Calculated properties

Sc-Ti-Zn compound Sc2TiZn6 in No. 191; r²SCAN; density 5.980 g/cm³; mean distance to the nearest neighbour 2.604 Å; lattice constant a 7.421 Å; lattice constant c 3.086 Å; mean distance from the Ti site to its 14 nearest neighbours 2.921 Å
Hg2V2O7 (mercury vanadium oxide) in No. 12; r²SCAN; density 6.275 g/cm³; mean distance to the nearest neighbour 1.812 Å; lattice constant a 7.291 Å; lattice constant c 5.040 Å; β of the conventional cell 103.6 °; mean distance from the Hg site to its 6 nearest neighbours 2.369 Å
CSi4 in No. 44; r²SCAN; density 2.651 g/cm³; mean distance to the nearest neighbour 2.051 Å; lattice constant a 3.501 Å; lattice constant b 17.64 Å; lattice constant c 5.045 Å; mean distance from the C site to its 4 nearest neighbours 1.972 Å
MgZnO2 (magnesium zinc oxide) in No. 156; r²SCAN; density 4.273 g/cm³; mean distance to the nearest neighbour 1.971 Å; lattice constant a 3.262 Å; lattice constant c 5.130 Å; shortest distance from Zn to another atom 1.982 Å
AlBiTe2 (aluminum bismuth telluride) in No. 15; r²SCAN; density 6.490 g/cm³; mean distance to the nearest neighbour 2.826 Å; lattice constant a 18.68 Å; lattice constant b 3.925 Å; lattice constant c 6.918 Å; β of the conventional cell 97.74 °
Mg2Cd2BeTe5 in R3m; r²SCAN; density 4.757 g/cm³; mean distance to the nearest neighbour 2.700 Å; lattice constant a 4.483 Å; lattice constant c 55.39 Å; mean distance from the Be site to its 4 nearest neighbours 2.616 Å
CaSi2 (calcium silicide) in No. 212; r²SCAN; density 2.488 g/cm³; mean distance to the nearest neighbour 2.606 Å; lattice constant a 6.357 Å; mean distance from Ca to its 8 nearest neighbours 3.178 Å [lab value: CaSi2 (C12, R-3m): density = 2.5 g/cm³]
Zn-Al compound Zn2Al7 in No. 162; r²SCAN; density 3.755 g/cm³; mean distance to the nearest neighbour 2.791 Å; lattice constant a 4.895 Å; lattice constant c 6.811 Å; mean distance from the Zn site to its 12 nearest neighbours 2.809 Å
Mg2AsH in No. 166; r²SCAN; density 3.310 g/cm³; mean distance to the nearest neighbour 2.600 Å; lattice constant a 4.169 Å; lattice constant c 12.45 Å; mean distance from the As site to its 6 nearest neighbours 2.671 Å
GaAl4As4P in I-4m2; r²SCAN; density 3.778 g/cm³; mean distance to the nearest neighbour 2.433 Å; lattice constant a 3.985 Å; lattice constant c 28.14 Å; mean distance from the P site to its 4 nearest neighbours 2.396 Å
KErTe2 in R-3m; PBEsol; density 5.608 g/cm³; mean distance to the nearest neighbour 3.165 Å
InGa2Sb3 (indium gallium antimonide) in No. 25; r²SCAN; density 5.554 g/cm³; mean distance to the nearest neighbour 2.688 Å; lattice constant a 4.434 Å; lattice constant b 13.32 Å; lattice constant c 6.270 Å; mean distance from the Sb site to its 4 nearest neighbours 2.718 Å